{"formula": "RuO4 adsorbed on Ru(0001) bearing a monolayer H overlayer in fcc hollows", "case": "undissociated, 0.99 molecules/nm²", "xc": "r²SCAN+rVV10", "remark": "not checked against measurements; at best metastable, as a reacted form is lower in r2SCAN+rVV10", "adsorption energy (negative if bound) [eV]": -0.81}
{"formula": "h-BN", "sg": "P63/mmc", "case": "interstitial K", "xc": "HSE06", "remark": "a lower state may be missing; a further charge may be stable; this method missed its lab check", "highest thermodynamically stable charge state [e]": 1, "lowest thermodynamically stable charge state [e]": 0.00}
{"formula": "fcc Cu (bottom) / fcc Ir (top) interface on (111) planes", "case": "from bottom to top, interface supercell of 16:13 surface cells, strain no more than 1.6%, close-packed rows 14° off those of the crystal before", "xc": "r²SCAN + Landauer transport", "remark": "this method missed its lab check; an idealized interface", "RA [fΩ m²]": 0.579, "mean electron reflection probability for incidence from the lower Cu [%]": 31.0, "average reflection probability R for electrons incident from the upper Ir side [%]": 58.2, "area-normalized Landauer conductance [×10¹⁵ S/m²]": 0.7706}
{"formula": "Pca2_1 Hf0.5Zr0.5O2(111) ferroelectric capacitor with Ni(111) electrodes under short-circuit boundary conditions", "case": "monodomain ordered-alloy ferroelectric 6 cation layers thick, fcc Ni constrained to its in-plane lattice, abrupt interfaces, polarization with respect to Fm-3m fluorite", "xc": "PBEsol on r²SCAN+rVV10 geometries", "remark": "the same calculation in r2SCAN+rVV10 missed its lab check; includes any change in the interface's bonding", "electron barrier change ΔΦ_n upon polarization switching (away from the electrode minus toward it) [eV]": -0.05}
{"formula": "gaseous Co(CO)(NO)(N2)", "case": "name: carbonyl(dinitrogen)(nitrosyl)cobalt", "xc": "r²SCAN-D4//ωB97X-D3(BJ)", "remark": "not checked against measurements", "first adiabatic ionization energy [eV]": 7.81, "electron affinity (vertical) [eV]": 1.38}
{"formula": "clean tungsten (110) surface", "case": "full inhibitor layer of dichlorodimethylsilane (bound by SiMe2Cl2 → SiC2H6* + 2 Cl*), 1.48 nm² slab cell, inhibitor loading 2.0 molecules/nm²", "xc": "RPBE//r²SCAN+rVV10", "remark": "r2SCAN+rVV10 missed its lab check on layers' densities and losses; its electronic state is in doubt", "average reaction energy per molecule [eV]": -1.24, "reaction energy for reinstating the most weakly bound molecule in the layer [eV]": -0.79}
{"formula": "RuAl(110) (clean surface)", "case": "C atom (in C5H5; bonded to H and 2 C, and to Ru of the surface; one of 5 alike) of reacted MgCp2 (split into C5H5Mg (on Al and Ru) and C5H5 (on Ru)), surface coverage 1.00 nm⁻²", "xc": "r²SCAN ΔSCF on r²SCAN+rVV10 geometries", "remark": "its lab check passed, but had no case like this; other products may be lower", "binding energy of the C 1s photoemission line (zero at the Fermi level, calibrated using one measured line) [eV]": 284.33}
{"formula": "dissociation of CCl2Br⁻ into CCl2 and Br⁻ in the gas phase", "xc": "ωB97M-V//ωB97X-D3(BJ)", "remark": "not checked against measurements", "ΔE of dissociation at 0 K [eV]": 0.98}
{"formula": "gas-phase dissociative ionization e⁻ + Si(OMe)3 → Si(OMe)2⁺ + OCH3 + 2 e⁻", "xc": "r²SCAN-D4//ωB97X-D3(BJ)", "remark": "not checked against measurements", "thermochemical threshold E_th(0 K) [eV]": 11.16}
{"formula": "one V atom on free-standing pristine monolayer 1T-ZrS2", "case": "at the transition state for passing through", "xc": "r²SCAN+rVV10", "normal distance to the central plane of the 2D layer [Å]": 0.24, "net Bader charge of V [e]": 1.11, "Hirshfeld moment on V [Bohr magnetons]": 1.80, "total magnetisation [Bohr magnetons]": 3, "nearest-neighbour V–S distance [Å]": 2.42, "nearest-neighbour V–Zr distance [Å]": 2.61}
{"formula": "InGaZnO4 (amorphous, bare surface)", "case": "C atom (in C2H6Al; bonded to 3 H and Al, and to Zn of the surface) of reacted AlMe3 (split into C2H6Al (on O and Zn) and CH3 (on In)), surface coverage 0.86 nm⁻²", "xc": "r²SCAN on r²SCAN+rVV10 geometries", "remark": "one small patch, and a learned potential made the glass; other products may be lower", "Bader charge on C in the ground state [e]": -0.77, "Bader charge of C with the core hole (hole charge included) [e]": -1.39, "core-hole-induced increase in the adsorbate's Bader electron count (overestimates CT)": 0.21}
{"formula": "adsorbate-free Ir(111)", "case": "surface Ir atom (bonded to H and 9 Ir; level with the adsorbate-free surface's top heavy atom; one of 4 alike) beside reacted SiH3(NEt2) (split into C4H10NSi (on Ir) and 3 × H (on Ir)), surface coverage 0.98 nm⁻²", "xc": "RPBE ΔSCF on r²SCAN+rVV10 geometries", "remark": "its lab check passed, but had no case like this; other products may be lower", "binding energy of the Ir 4f7/2 photoemission line (zero at the Fermi level, calibrated using one measured line) [eV]": 60.37, "Ir 4f7/2 binding energy shift relative to the substrate peak [eV]": -0.44}
{"formula": "Ga-doped rutile TiO2 with 2 Ga replacing Ti and 1 O vacancy per 8 formula units", "case": "(101) film commensurately strained to a IrO2 substrate, minimum-energy configuration among those examined, P1, ideal rutile crystal axes, single domain, 0 K, all strains held constant", "xc": "PBEsol", "remark": "the same calculation in r2SCAN+rVV10 missed its lab check; for one orientation of the dopants; undoped rutile TiO2 comes out much too soft", "average total (electronic + ionic) dielectric constant": 83.2, "static dielectric constant perpendicular to the film": 84.7, "static relative permittivity along the a axis": 114, "static dielectric constant along b": 78.5, "static k value in the c direction": 57.5}
{"formula": "reaction Rh(MeCp)(chd)* → Rh(cyclo[C(CH2)CHCHCHCH])(chd)* + H* on Rh(211)", "case": "chd: 1,3-cyclohexadiene", "xc": "harmonic transition-state theory on r²SCAN+rVV10//rev-vdW-DF2", "remark": "the same calculation in rev-vdW-DF2 missed its lab check on barriers; the slab's lower magnetic state isn't used", "log10 of the forward rate constant in s⁻¹ at 200 °C": 9.4, "log10 of the forward rate constant in s⁻¹ at 300 °C": 10.0, "log10 of the forward rate constant in s⁻¹ at 400 °C": 10.4, "log10 γ at 300 °C, γ = reaction probability per gas-surface collision": 0.0}
{"formula": "hydroxylated α-cristobalite SiO2(101) (single silanols, 4.9 OH/nm²)", "case": "Ta atom (in C6H21HfN3O4Ta; bonded to 4 O, and to 2 O of the surface) of the adsorbed product of the step Ta-O-H* + Hf(NMe2)4 → Ta-O-Hf(NMe2)3* + HNMe2 (earlier: TaCl5 binds at O-H and loses Cl as HCl, then H2O replaces the grafted group's Cl with OH, releasing HCl (four times)), surface coverage 0.61 nm⁻²", "xc": "r²SCAN+rVV10", "remark": "the product may have lower forms", "shortest Ta–O bond [Å]": 1.83, "d_max(Ta–O) [Å]": 2.00, "shortest Ta–O_surf bond distance [Å]": 1.95, "largest Ta(adsorbate)–O(surface) bond distance [Å]": 2.64, "z coordinate relative to the highest non-hydrogen atom of the slab without adsorbate [Å]": 1.4}
{"formula": "CuAl2", "sg": "I4/mcm", "case": "interstitial hydrogen, ground-state configuration, H adjacent to 2 Al", "xc": "r²SCAN", "H Bader charge [e]": -0.90, "Bader atomic volume of hydrogen [Å3]": 7.6}
{"formula": "uncovered, distorted (100) face of TaN in its cubic phase", "case": "C atom (bonded to H and 2 C, and to Ta of the surface; C-C 1.40 to 1.43 Å, C-surface Ta 2.74 Å) of intact adsorbed aniline, surface coverage 0.65 nm⁻²", "xc": "RPBE ΔSCF on r²SCAN+rVV10 geometries", "remark": "its lab check passed, but had no case like this; the thin slab distorts; the surface is metastable, as it has a lower form; the slab is probably too thin, so it may be 0.4 eV off", "binding energy of the C 1s photoemission line (zero at the Fermi level, calibrated using one measured line) [eV]": 284.55}
{"formula": "gas-phase dissociative ionization e⁻ + AlCl2(NEt2) → AlCl2⁺ + NEt2 + 2 e⁻", "xc": "r²SCAN-D4//ωB97X-D3(BJ)", "remark": "not checked against measurements", "thermochemical threshold E_th(0 K) [eV]": 11.60}
{"formula": "multilayer WS2 with 6 layers in AbA–BcB–AbA–BcB–AbA–BcB registry", "case": "stacking sequence read from the bottom up, capital letters denote anions", "xc": "HSE06 on r²SCAN+rVV10 geometries", "remark": "not checked against measurements", "zone-center VBM energy with the top-side vacuum level set to zero [eV]": -5.528, "contribution of layer 1 from the bottom to the valence band maximum [%]": 4, "contribution of layer 2 from the bottom to the valence band maximum [%]": 18, "contribution of layer 3 from the bottom to the valence band maximum [%]": 29, "contribution of layer 4 from the bottom to the valence band maximum [%]": 31, "contribution of layer 5 from the bottom to the valence band maximum [%]": 16}
{"formula": "BaAu2Sb2", "sg": "P21/m", "case": "relaxed using the r2SCAN functional, b the shortest axis and c the longest", "xc": "r²SCAN+SOC", "remark": "without dispersion, so weakly bound layers or chains may lie too far apart", "⟨v_F⟩ [×10⁵ m/s]": 6.80}
{"formula": "TiN(001)/m-ZrO2(010)/TiN(001) stack with 5.5 extra O atoms per nm²", "case": "Zr atom (bonded to 8 O at 2.00 to 2.63 Å; bonded to the added O; 3.4 Å into the monoclinic ZrO2(010) from the electrode's outer plane) at interstitial O (1.8 Å into the monoclinic ZrO2(010) from the electrode's outer plane) in a stack", "xc": "PBEsol ΔSCF on r²SCAN geometries", "remark": "atoms' shifts narrowly missed their lab check; one small model of the interface; includes a wider rearrangement of the stack; without the defect, a final state screened by an electron from the metal, up to 1 eV under the poorly screened one", "Zr 3d core-level shift relative to the same atom in the defect-free structure [eV]": 0.12, "Zr 3d chemical shift due to initial-state effects, relative to the same atom in the defect-free system [eV]": 0.03, "Zr 3d chemical shift due to final-state effects, relative to the same atom in the defect-free system [eV]": 0.09}
{"formula": "Cl-atom loss on electron ionization of gaseous PHCl2 (products: PHCl⁺ + Cl + 2 e⁻)", "xc": "r²SCAN-D4//ωB97X-D3(BJ)", "remark": "not checked against measurements", "thermochemical threshold E_th(0 K) [eV]": 12.55}
{"formula": "the reaction Mo((CH3)3CN)2(C2H4)Cl* → Mo((CH3)3CN)2Cl* + C2H4* on Mo(110)", "xc": "harmonic transition-state theory on RPBE//rev-vdW-DF2", "log10 of the forward rate constant in s⁻¹ at 200 °C": 12.3, "log10 of the forward rate constant in s⁻¹ at 300 °C": 12.5, "log10 of the forward rate constant in s⁻¹ at 400 °C": 12.7, "log10 k_b (s⁻¹ per site, unit coverages) at 300 °C": 8.4}
{"formula": "gas-phase dissociation GaCp⁺ → Ga + Cp⁺", "xc": "ωB97M-V//ωB97X-D3(BJ)", "remark": "not checked against measurements", "ΔE of dissociation at 0 K [eV]": 3.77}
{"formula": "baddeleyite (ZrO2)", "case": "vacancy-assisted diffusion of substitutional titanium on zirconium sites, path: the lowest for long-range travel along one line, charge -4", "xc": "PBEsol", "remark": "a rival form or path lies close; not checked against measurements", "lowest eigenvalue of the saddle-point elastic dipole tensor relative to the orientation-averaged ground state (positive for lattice expansion) [eV]": -5.1, "intermediate principal component of the activation elastic dipole, saddle point minus orientation-averaged ground state (positive if it expands the crystal) [eV]": 7.0, "highest principal value of the activation elastic dipole tensor (saddle point minus orientation-averaged ground state, positive for expansion) [eV]": 8.9}
{"formula": "gaseous AsFCl2", "case": "name: dichlorofluoroarsine", "xc": "ωB97M-V//ωB97X-D3(BJ)", "remark": "not checked against measurements", "first adiabatic ionization energy [eV]": 10.84, "EA_adiab [eV]": 1.62, "negative-ion vertical detachment energy [eV]": 3.79}
{"formula": "β-Si3N4 (0001) facet functionalized with NH2 at 6.0/nm² and NH at 6.0/nm²", "case": "Ta atom (in Cl4H5HfN3Ta; bonded to 2 N and 4 Cl) of the adsorbed product of the step Hf-N-H* + TaCl5 → Hf-N-TaCl4* + HCl (earlier: HfCl4 binds at N-H and loses Cl as HCl, then NH3 replaces the grafted group's Cl with NH2, releasing HCl (three times)), surface coverage 0.67 nm⁻²", "xc": "r²SCAN ΔSCF on r²SCAN+rVV10 geometries", "remark": "its lab check passed, but had no case like this; its calibration, in a metal, may not carry over; the product may have lower forms; less sure for a transition metal in a compound", "E_B(Ta 4f7/2) (adsorbate-free surface E_vac = 0, calibrated to one experimental line) [eV]": 29.44}
{"formula": "aqueous cleavage of the Si-O bond of Si(OSiH3)2(SiH3)-OSiH3 (a cluster model of silicon's native oxide) by acid hydrolysis with H3O⁺", "case": "with 3 extra explicit water molecules and 1 M etchant, via an associative route", "xc": "LC-ωPBE-D3(BJ)/SMD//B3LYP-D4", "remark": "this method missed its lab check; probably too high, as the hydronium must stay beside the bond", "reactant-complex free energy at 25 °C, referenced to the free reactants [kJ/mol]": 46.8, "Gibbs energy of the addition intermediate at 25 °C measured from the isolated reactants [kJ/mol]": 92.7, "Gibbs free energy of TS2 (Si–O bond cleavage with H transfer) relative to the separated reactants at 25 °C [kJ/mol]": 96.0, "relative free energy of the product complex (PC) at 25 °C, with the sum of the isolated reactants set to zero [kJ/mol]": 55.8}
{"formula": "As-doped Si (Fd-3m, 7.7×10²⁰ cm⁻³, 1.56 at.% substitutional As)", "case": "periodic charge-neutral doping, pristine r2SCAN lattice constants, SOC not included", "xc": "LAK on r²SCAN geometries", "remark": "not checked against measurements", "host-core-aligned shift of the valence band maximum (VBM) with doping [eV]": -0.054, "VBM spectral weight [%]": 99, "VBM weight on As [%]": 1.5, "CBM shift upon doping, with host-core alignment [eV]": -0.070, "Bloch character retained by the conduction band edge [%]": 93, "As contribution to the conduction band minimum [%]": 4.5}
{"formula": "ZnO", "case": "phosphorus substituting for oxygen, defect charge -1, conc. 1E20 cm-3, temp. 300 K, relaxation-time approx., w/o free-carrier scattering", "xc": "HSE06 (partly with r²SCAN force constants) + T-matrix and Boltzmann transport", "remark": "the same calculation in r2SCAN missed its lab check on dopants that give free carriers; the defect's scattering is probably a little low; the change in the bonds probably reaches beyond the atoms calculated", "vibrational frequency below which modes carry 50% of the phonon heat flux [THz]": 1.7, "phonon mean free path at 50% cumulative thermal conductivity [nm]": 160}
{"formula": "a-Al2O3 (7.2 OH/nm²)", "case": "reaction Mo(CO)6 → Mo(CO)5* + CO at a full inhibitor layer of ethanol (bound by EtOH + OH* → C2H5O* + H2O; 5.4 per nm²), less one molecule per cell,, 10 Pa gas pressure, 1.11 nm² cell", "xc": "transition-state theory on ωB97M-V//r²SCAN+rVV10", "remark": "not checked against measurements; an unconfirmed saddle; one patch of a glass that a learned potential made; the slab has a lower form; with estimated vibrations", "log10 of the rate constant from the adsorbed state in s⁻¹ at 250 °C": -18.9}
{"formula": "the gas-phase ion-pair formation e⁻ + Lu(OH) → Lu⁺ + OH⁻ + e⁻", "xc": "ωB97M-V//ωB97X-D3(BJ)", "remark": "not checked against measurements", "thermochemical threshold E_th(0 K) [eV]": 9.57}